Computed values

We ran r²SCAN+rVV10 on a 3-atom Mo nanocluster on NH₂- and H-functionalized Si(100)-(2×1) (one of each per dimer, all NH₂ along one edge of the row) (putative global minimum, including any reaction with the surface) (remark: this method missed its lab check; an atom lies within the surface; it reacts with the surface, and a lower structure may well be missing) and found that its energy per atom relative to the bulk metal is 2.02 eV and its binding energy per atom against free atoms (positive if bound) is 3.96 eV.
We ran RPBE on a 2-atom Ru cluster on bare TiN(111), ending in Ti (lowest form found, unreacted with the surface) (remark: the same calculation in r2SCAN+rVV10 missed its lab check; the slab's magnetism may be an artefact) and found that its energy per atom relative to the bulk metal is 0.04 eV and its binding energy per atom against free atoms (positive if bound) is 5.94 eV.
When Ir_2 cluster on α-cristobalite SiO₂(101) with 4.9 single silanols per nm² (most stable structure located, not reacted with the substrate) is calculated with rev-vdW-DF2 (remark: the same calculation in r2SCAN+rVV10 missed its lab check; rests on an intact structure that is metastable against reacting with the surface), the energy per atom relative to the bulk metal is 4.62 eV and the binding energy per atom against free atoms (positive if bound) is 3.08 eV.
When Ag2 on S-deficient monolayer MoS₂ (freestanding, one S vacancy per 16 top S sites) (most stable structure located, not reacted with the substrate) is calculated with r²SCAN+rVV10 (remark: this method missed its lab check; a much lower form may have been missed; the flat form isn't level), the energy per atom relative to the bulk metal is 1.20 eV and the binding energy per atom against free atoms (positive if bound) is 1.97 eV.
When Mo_6 cluster on the clean m-HfO₂(1̄11) surface (most stable structure located, not reacted with the substrate) is calculated with PBEsol (remark: the same calculation in r2SCAN+rVV10 missed its lab check), the energy per atom relative to the bulk metal is 2.26 eV, the binding energy per atom against free atoms (positive if bound) is 4.86 eV, the energy to split into adsorbed clusters of 4 and 2 atoms is 3.58 eV and the energy to split into adsorbed clusters of 3 and 3 atoms is 4.00 eV.
We ran PBEsol on a 4-atom Re cluster on monolayer WSe2 (lowest form found, unreacted with the surface) (remark: the same calculation in r2SCAN+rVV10 missed its lab check) and found that its energy per atom relative to the bulk metal is 4.10 eV and its binding energy per atom against free atoms (positive if bound) is 4.68 eV.
When 3-atom Ru cluster on the clean buckled-dimer Ge(100)-p(2×2) surface (putative global minimum, including any reaction with the surface) is calculated with r²SCAN+rVV10 (remark: this method missed its lab check; may include a change of the surface itself; an atom lies within the surface; it reacts with the surface, and a lower structure may well be missing), the energy per atom relative to the bulk metal is 0.66 eV and the binding energy per atom against free atoms (positive if bound) is 6.01 eV.
We ran rev-vdW-DF2 on a 2-atom Mo cluster on β-Si₃N₄(101̄0) with 4.5 NH₂ and 4.5 NH per nm² (most stable structure located, not reacted with the substrate) (remark: the same calculation in r2SCAN+rVV10 missed its lab check; may include a change of the surface itself) and found that its energy per atom relative to the bulk metal is 3.68 eV and its binding energy per atom against free atoms (positive if bound) is 3.08 eV.
When a 4-atom W cluster on bare α-MoO3(010) (lowest form found, unreacted with the surface) is calculated with rev-vdW-DF2 (remark: the same calculation in r2SCAN+rVV10 missed its lab check; an atom lies within the surface; a larger cell may hold a lower, longer shape; rests on an intact structure that is metastable against reacting with the surface), the energy per atom relative to the bulk metal is 1.36 eV, the binding energy per atom against free atoms (positive if bound) is 7.38 eV and the energy to split into adsorbed clusters of 2 and 2 atoms is -0.27 eV.